PBE+D4 run on In₃Se₂S (#8) (remark: doubtful: it includes the strain energy of another functional's geometry) finished: formation enthalpy = -0.5 eV atom⁻¹
WC run on B1 PbSe finished: Hill shear modulus = 28.70 GPa, E_VRH = 72.92 GPa, C11 = 135.1 GPa, C12 = 11.83 GPa, C44 = 16.23 GPa, Poisson's ratio (Voigt–Reuss–Hill average) = 0.270 [expt.: shear modulus 25.9 GPa (clausthalite), Young's modulus 64.3 GPa (polycrystal, PECS sintered, resonant ultrasound spectroscopy), C11 117.8 GPa (cubic, single crystal, 298 K), C12 19.3 GPa (rock salt, 298 K), C44 16.42 GPa (rock salt, 195.8 K), Poisson's ratio 0.28]
GGA-PBEsol run on YbSi (001) surface (#63), 7.7 Å slab finished: average DOS within approximately ±0.2 eV of the Fermi level = 0.546 states/eV per atom
PBE0@PBE run on HfS₂ (110) surface (#122), 7.8 Å slab (remark: doubtful: the cells may differ in a second way, such as a distortion that only some of them made, so their differences needn't come from the stated change) finished: CBM depth below vacuum = 4.1 eV
GGA-PBE run on TiTaC (112̄0) surface (#156), 10.7 Å slab (remark: doubtful: it includes the strain energy of another functional's geometry) finished: γ_surf = 3.0 J/m^2
rev-vdW-DF2 run on InSb₂Se₄Br, nanosheet finished: ionization potential (IP) = 5.8 eV
GGA-PBE run on Ta (111) surface (#229), 12.5 Å slab finished: γ_surf = 2.7 J/m^2 [expt.: Ta (Im-3m): mean surface energy 2.5 J/m² (solid-vapor, at the melting point)]
GGA-PBE run on Ir₃NiPt₂Cu₃ (#157) finished: D_calc = 16.36 g/cc, mean nearest-neighbor separation = 2.639 Å, a-axis length = 4.677 Å, lattice parameter c = 6.517 Å, Ni–neighbour distance averaged over the 12 closest atoms = 2.686 Å, Pt–neighbour distance averaged over the 12 closest atoms = 2.695 Å
MACE-MPA-0 (machine-learned potential) run on Hf5ZrN6 (C2/m) finished: volume per atom = 12 Å3/atom
GGA-PBEsol run on SiGe (001) surface (#15), H-passivated thin film, t = 13.9 Å finished: z_max − z_min of the non-H nuclei in the slab = 12.45 Å, shortest distance between non-H atoms = 2.333 Å
DFT-LDA run on Ga₃Te₂Se (#12), nanosheet, 1 monolayer finished: cleaving energy = 0.2 J/m^2
PET-OMat-S (machine-learned potential) run on TiNiSi (110) surface (#216), 3.9 Å slab finished: γ_surf = 2.1 J/m^2